First-principles data

Q: What does DFT-HSE06 give for the (010) surface of Ba2PtPd [P21/m] (6.9 Å film)?
A: The EA is 2.51 eV.